At the r²SCAN level, near-interface V_O, monoclinic ZrO2(001) on amorphous SiO2 (site bonded to 3 Zr atoms, 5.9 Å on the monoclinic ZrO2 side of interface 2) (remark: one site in one model; one charge is only metastable; the same calculation in HSE06 missed its lab check) shows a height of the 0/-1 charge-state transition level above the valence band maximum of monoclinic ZrO2 of 4.23 eV and a height of the -1/-2 charge-state transition level above the valence band maximum of monoclinic ZrO2 of 4.37 eV.